compound & symmetry & functional & result \\
\hline
V$_{2}$Cu$_{2}$O$_{7}$ & P$\bar{1}$, no. 2 & r2SCAN+U & computed minimum direct band gap 2.11 eV \\
Ga$_{8}$In$_{4}$Zn$_{2}$Li$_{6}$Se$_{12}$S$_{5}$ & P3m1, no. 156 & HSE06 & computed VBM–CBM gap 1.45 eV \\
Ru$_{7}$W & P$\bar{6}$m2, no. 187 & the Boltzmann equation for a metal (r2SCAN, scaled by Ziman's formula, with PBEsol's spin-orbit correction) & phonon-limited resistivity at 77 K from the Ziman formula (r2SCAN, including any spin-orbit correction) 1.70 μΩ-cm \\
ordered Hf$_{0.5}$Ti$_{0.5}$N & P6$_{3}$/mmc, no. 194 & r²SCAN & magnetic moment 0.00 Bohr magnetons per atom \\
Na$_{3}$PO$_{4}$ & Pmn2$_{1}$, no. 31 & HSE06 & computed VBM–CBM gap 5.78 eV \\
Ba2OSe & P3121 & r2SCAN+rVV10 with the gap of HSE06, with independent particles & k$_{film}$(193 nm) 1.36; film refractive index at 193 nm 2.03 \\
MnCoSe$_{2}$ & P$\bar{4}$m2, no. 115 & r²SCAN & computed VBM–CBM gap 1.02 eV \\
BeGeP$_{2}$ & Pna2$_{1}$, no. 33 & r²SCAN & volumetric mass density 3.41 g/cm³; formation energy with respect to competing phases 13 meV atom⁻¹; E$_{coh}$ per atom 3.94 eV atom⁻¹ \\